Calculated properties

With ωB97M-V//ωB97X-D3(BJ), we obtain for gaseous MoCl4(NH2) (name: amidotetrachloromolybdenum) (remark: not checked against measurements) an IE_ad of 9.20 eV, a vertical electron affinity of 3.59 eV, an adiabatic electron affinity (EA_a) of 3.93 eV and an anion vertical electron detachment energy (VEDE) of 4.12 eV.
With PBE0-D3(BJ)//ωB97X-D3(BJ), we obtain for gaseous MnO2 (name: manganese dioxide) (remark: not checked against measurements; the double hybrid and the other functionals disagree; a ground state's spin is unsure) an IE_ad of 10.31 eV.
With CCSD(T)//ωB97X-D3(BJ), we obtain for gaseous BCl2(NSi2H6) (name: dichloro(disilylamino)borane) (remark: not checked against measurements) an IE_ad of 9.82 eV.
With PBE0-D3(BJ)//ωB97X-D3(BJ), we obtain for gaseous SnCl4(py) (name: tetrachloro(pyridine)tin) (remark: not checked against measurements; DFT may falsely share the charge between the ion's pieces) an adiabatic ionisation energy (cation relaxes to weakly associated fragments) of 9.16 eV.
Calculations on gaseous ZnCl(CO) (name: carbonylchlorozinc) with ωB97M-V//ωB97X-D3(BJ) (remark: not checked against measurements; a ligand is only loosely held, with no true bond) yield an IE_ad of 7.13 eV.
Calculations on gaseous IrCl(OH) (name: chloro(hydroxo)iridium) with PBE0-D3(BJ)//ωB97X-D3(BJ) (remark: not checked against measurements; a ground state's spin is unsure) yield an IE_ad of 9.36 eV.
Calculations on gaseous P2H4 (name: diphosphane) with r²SCAN-D4//ωB97X-D3(BJ) (remark: not checked against measurements) yield an IE_ad of 8.57 eV.
Calculations on gaseous SiClI3 (name: chlorotriiodosilane) with r²SCAN-D4//ωB97X-D3(BJ) (remark: not checked against measurements) yield an adiabatic IE with rearrangement upon ionization of 9.09 eV, a vertical electron affinity of 0.76 eV, an adiabatic electron affinity (EA_a) of 1.84 eV and an anion vertical electron detachment energy (VEDE) of 2.77 eV.
With ωB97M-V//ωB97X-D3(BJ), we obtain for gaseous AsPh (name: phenylarsenic) (remark: not checked against measurements) an IE_ad of 7.70 eV.
With B2GP-PLYP-D3(BJ)//ωB97X-D3(BJ), we obtain for gaseous RuS2 (name: ruthenium disulfide) (remark: not checked against measurements; a ground state's spin is unsure) an adiabatic IE with rearrangement upon ionization of 8.41 eV, a vertical electron affinity of 2.14 eV, an adiabatic electron affinity (EA_a) of 2.30 eV and an anion vertical electron detachment energy (VEDE) of 2.62 eV.
With ωB97M-V//ωB97X-D3(BJ), we obtain for gaseous CF3OCH2 (remark: not checked against measurements) an IE_ad of 8.04 eV.
Calculations on gaseous GeF4(OH2) (name: aquatetrafluorogermanium) with r²SCAN-D4//ωB97X-D3(BJ) (remark: not checked against measurements; DFT may falsely share the charge between the ion's pieces) yield an adiabatic ionisation energy (cation relaxes to weakly associated fragments) of 11.76 eV.